SrMgZnGa2 in I-4m2, at 2 GPa
functional: vdW-DF3-opt1
volume per atom: 20.6 Å³/atom

BaSbO3 in C2/m
functional: DFT (PBEsol)
remark: doubtful
hole conductivity effective mass (directional harmonic mean): 0.640 m_e

ScTiP2 in I41/amd, tetragonal
functional: PET-OMAD-S (machine-learned potential)
Hill shear modulus: 68.23 GPa
polycrystalline Young's modulus (Hill): 171.1 GPa
C11: 292.5 GPa
C12: 28.10 GPa
C13: 27.94 GPa
C33: 289.7 GPa

TaTiNbAu in P4mm
functional: r2SCAN meta-GGA
calculated band gap: 0.00 eV